| Compound | Symmetry | System | Method | Result |
|---|---|---|---|---|
| SrZnO2 (strontium zincate) | Pnma, No. 62 | neutral V_Zn, Zn-rich limit | DFT-r2SCAN | E_f (unrelaxed) 6.03 eV |
| Ta3AlC2 | P6_3/mmc, No. 194 | neutral V_Al, Al-rich limit | DFT-r2SCAN | E_f (unrelaxed) 3.37 eV; net magnetic moment change Δμ 0.0 μB |
| HfGeTe4 | Cmc21 | neutral Te vacancy, site 4a at 0 0.48 0.47, Te-rich | r²SCAN+rVV10 | E_f (unrelaxed) 1.23 eV; net magnetic moment change Δμ 0.0 μB |
| Mg5Te4S | I-4m2, No. 119 | neutral V_S, S-rich limit | r²SCAN+rVV10 | E_f (unrelaxed) 4.86 eV; net magnetic moment change Δμ 0.0 μB |